Formula & Space group & Theory & Result \\
\hline
La8Ge5Se & I-4 & DFT (r2SCAN) & lanthanum 5d density of states at the Fermi energy per eV per lanthanum atom 1.02; lanthanum 4f density of states at the Fermi energy per eV per lanthanum atom 0.086; germanium 4s density of states at the Fermi energy per eV per germanium atom 0.008; germanium 4p density of states at the Fermi energy per eV per germanium atom 0.13; selenium 4p density of states at the Fermi energy per eV per selenium atom 0.054 \\
La4CoInTe & Cmcm & DFT (r2SCAN) & tellurium 5p density of states at the Fermi energy per eV per tellurium atom 0.034 \\
Zr3Fe8Cu & R3m & DFT (r2SCAN) & zirconium 4d density of states at the Fermi energy per eV per zirconium atom 0.66; iron 3d density of states at the Fermi energy per eV per iron atom 0.58; copper 3d density of states at the Fermi energy per eV per copper atom 0.23 \\
Ho2Fe3Si5 & P4/mnc & DFT (r2SCAN) & holmium 5d density of states at the Fermi energy per eV per holmium atom 0.26; iron 3d density of states at the Fermi energy per eV per iron atom 0.61; silicon 3p density of states at the Fermi energy per eV per silicon atom 0.10 \\
Ba6Sr2RhAu & Fm-3m & DFT (r2SCAN) & barium 5d density of states at the Fermi energy per eV per barium atom 0.69; strontium 4d density of states at the Fermi energy per eV per strontium atom 0.90; rhodium 4d density of states at the Fermi energy per eV per rhodium atom 0.084; gold 5d density of states at the Fermi energy per eV per gold atom 0.016 \\
YMg9Cu2 & I4_1/amd & DFT (r2SCAN) & yttrium 4d density of states at the Fermi energy per eV per yttrium atom 1.40; copper 3d density of states at the Fermi energy per eV per copper atom 0.046 \\
Sc2Ga2Te & R-3m & DFT (r2SCAN) & scandium 3d density of states at the Fermi energy per eV per scandium atom 0.29; gallium 4s density of states at the Fermi energy per eV per gallium atom 0.006; gallium 4p density of states at the Fermi energy per eV per gallium atom 0.062; tellurium 5s density of states at the Fermi energy per eV per tellurium atom 0.00; tellurium 5p density of states at the Fermi energy per eV per tellurium atom 0.045 \\
La3Cu2Zn2Si4 & Immm & DFT (r2SCAN) & lanthanum 5d density of states at the Fermi energy per eV per lanthanum atom 0.75; lanthanum 4f density of states at the Fermi energy per eV per lanthanum atom 0.075; copper 3d density of states at the Fermi energy per eV per copper atom 0.11; zinc 3d density of states at the Fermi energy per eV per zinc atom 0.017; silicon 3p density of states at the Fermi energy per eV per silicon atom 0.23 \\
HfAu & P4/nmm & DFT (r2SCAN) & hafnium 5d density of states at the Fermi energy per eV per hafnium atom 0.57; gold 5d density of states at the Fermi energy per eV per gold atom 0.043 \\
LaFeCoGe2 & I-4m2 & DFT (r2SCAN) & lanthanum 5d density of states at the Fermi energy per eV per lanthanum atom 0.39; lanthanum 4f density of states at the Fermi energy per eV per lanthanum atom 0.051; iron 3d density of states at the Fermi energy per eV per iron atom 1.02; cobalt 3d density of states at the Fermi energy per eV per cobalt atom 0.65; germanium 4s density of states at the Fermi energy per eV per germanium atom 0.022; germanium 4p density of states at the Fermi energy per eV per germanium atom 0.13 \\
MgPdAgZn & F-43m & DFT (r2SCAN) & palladium 4d density of states at the Fermi energy per eV per palladium atom 0.17; silver 4d density of states at the Fermi energy per eV per silver atom 0.038; zinc 3d density of states at the Fermi energy per eV per zinc atom 0.005 \\
Pd3Cu & I4/mmm & DFT (r2SCAN) & palladium 4d density of states at the Fermi energy per eV per palladium atom 1.24; copper 3d density of states at the Fermi energy per eV per copper atom 0.26 \\
TaCoB4 & P6/mmm & DFT (r2SCAN) & tantalum 5d density of states at the Fermi energy per eV per tantalum atom 0.24; cobalt 3d density of states at the Fermi energy per eV per cobalt atom 0.48; boron 2p density of states at the Fermi energy per eV per boron atom 0.060 \\
FeRhF & P2/m & DFT (r2SCAN) & iron 3d density of states at the Fermi energy per eV per iron atom 0.58; rhodium 4d density of states at the Fermi energy per eV per rhodium atom 0.70; fluorine 2p density of states at the Fermi energy per eV per fluorine atom 0.046 \\
MgAg3Zn & C2/c & DFT (r2SCAN) & silver 4d density of states at the Fermi energy per eV per silver atom 0.030; zinc 3d density of states at the Fermi energy per eV per zinc atom 0.004 \\
VCrFe14 & Cmmm & DFT (r2SCAN) & vanadium 3d density of states at the Fermi energy per eV per vanadium atom 0.35; chromium 3d density of states at the Fermi energy per eV per chromium atom 0.53; iron 3d density of states at the Fermi energy per eV per iron atom 0.35 \\